At the r2SCAN's harmonic phonons, and in part a learned potential's expansion of a structure that it relaxed and DFT didn't level, Ga2SiTe (I-42d, no. 122) shows a zero-point renormalisation (ZPR) of the bandgap using r2SCAN phonons of -39 meV, a band-gap shift ΔEg at 300 K from the static-lattice value, using r2SCAN phonons of -105 meV and a slope of Eg(T) near 300 K with phonons from r2SCAN of -0.313 meV/K.

According to r2SCAN+rVV10, double perovskite MoMgBa2O6 has a bulk modulus B0 of 140 GPa.

At the the study of a defect (r2SCAN+rVV10, against HSE06's band edges, with one trapped carrier's self-interaction removed) level, Cu substituting for Zn in ZnMgSe2 (Pmn21, no. 31) shows an E_f(defect) at EF = (EV + EC)/2 for the most favorable chemical potentials of 0.26 eV and a defect formation energy at mid-gap on the lowest-energy site under the most favorable growth conditions of 0.26 eV.

According to r2SCAN+rVV10, In15YSb16(010) (Cm, no. 8) has an E_surf of 0.48 J/m².

At the r2SCAN, quasi-harmonic to first order level, PtSrSi3 (I4mm, no. 107) shows a r²SCAN linear thermal expansion coefficient αc at 300 K of 8.2 ppm/°C.

According to the study of doping limits (r2SCAN+rVV10, against HSE06's band edges), TiAg3KSe4 (P-43m, no. 215) has an E_CBM − E_pin for n-type doping of 1.12 eV.

At the r2SCAN level, Zn3AgCa2 (Cm, no. 8) shows a net magnetic moment μ of 0.00 μB/atom.

According to the study of a defect (r2SCAN, against HSE06's band edges), interstitial O in orthorhombic YF3 (Pnma, no. 62) has an E_f(defect) at EF = (EV + EC)/2 for the most favorable chemical potentials of 3.37 eV and an interstitial formation energy at mid-gap (elemental reference) of 2.27 eV.

According to HSE06, AlSrSiN3 (P21, no. 4) has a calculated min. direct gap of 4.76 eV, a ρ_calc of 4.20 g/cc and a ΔE vs. competing phases of 6 meV per atom. Experiment gives AlSrSiN3 (orthorhombic, Cmc21) a density of 4.145 g/cm³ (calculated from X-ray cell).

According to r2SCAN+rVV10, the (111) surface of CeNiB4 (I4/mmm) (no spin) has an E_vac − EF of 3.93 eV.

At the HSE06 level, NbIn8Sc7F48 (R-3, no. 148) shows a calculated bandgap of 2.22 eV.

At the r2SCAN level, Ga8Ag3Ca3(013) (Immm, no. 71) shows an E_vac − EF of 3.32 eV.

At the r2SCAN level, SnPd2 (Pnma, no. 62) shows a minimum site-exchange energy of two unlike atoms of 1.94 eV.

At the r2SCAN level, AgLaSrS3 (C2/m, no. 12) shows a bulk modulus B0 of 56 GPa.

At the r2SCAN+rVV10 level, Lu2BaTe4 (Pnma, no. 62) shows a minimum site-exchange energy of two unlike atoms of 2.47 eV.

At the r2SCAN+rVV10 level, Y3C2 (Fddd) (remark: the magnetic order is undecided) shows a maximum local magnetic moment of 0.05 μ_B, a volume magnetization μ0M of 0.11 T and an absolute DOS spin polarization at EF of 46 %.

At the r2SCAN level, La2SbH3 (P-3m1, no. 164) shows a G of 36 GPa and a Young's modulus of 91 GPa.

At the r2SCAN+rVV10 level, CuNd2KS4(131) (Cmcm, no. 63) shows an E_surf of 0.72 J/m².

According to r2SCAN, Bi2AuLa (P4/nmm, no. 129) has a net magnetic moment μ of 0.00 μB/atom.

At the r2SCAN level, Au5AgGe(113) (P4/mmm, no. 123) shows an E_surf of 0.77 J/m².

According to optB86b-vdW, tetradymite-type Bi2Te2Se (R-3m) has an average volume per atom of 32.8 Å³/atom.

According to r2SCAN, V2SrO5 (Pmmn, no. 59) has a heat of formation of -2.91 eV atom⁻¹.

At the r2SCAN level, FeTi4 (I4/m, no. 87) shows a ρ_calc of 5.29 g/cc, a ΔE vs. competing phases of 42 meV per atom, a cohesive energy of 4.73 eV atom⁻¹ and a DOS at EF of 1.12 per eV per atom.

According to G0W0 with the Wannier-Mott model (from r2SCAN), CdInSbTe (R3m) (remark: with the binding by the Wannier-Mott model) has a calculated optical band gap (G0W0-BSE) of 0.69 eV and a lowest G₀W₀-BSE excitation energy at Q = 0 of 0.69 eV.

At the RPBE level, the (100) surface of Ag2GeS3 (Cmc21) (remark: relaxed again to a volume 10% larger than its try's) shows a H adsorption energy (RPBE) of 1.13 eV.

According to r2SCAN+rVV10, NbNaO2F2(100) (P21/c, no. 14) has an electron affinity (semilocal DFT) of 3.47 eV and a semilocal IP of 7.43 eV.

According to DD-r2SCANH with spin-orbit coupling, Zn2MgSe3 (Cc, no. 9) has a calculated bandgap of 3.29 eV.

At the r2SCAN level, the (100) surface of La2Zn2O5 (Pnma) shows an ionization energy of 4.97 eV.

At the r2SCAN level, YB3O6 (Ibam, no. 72) shows an average volume per atom of 9.8 Å³/atom.

According to r2SCAN, In4Se3S (P63/mmc, no. 194) has an optical dielectric constant calculated with r2SCAN of 6.83.

At the HSE06 level, Tb3GaS2 (Immm) (remark: 4f levels left out) shows a calculated bandgap of 0.00 eV.

At the RPBE level, the (111) surface of MgPtIn (F-43m) shows an E_ads of CO (RPBE) of -0.96 eV.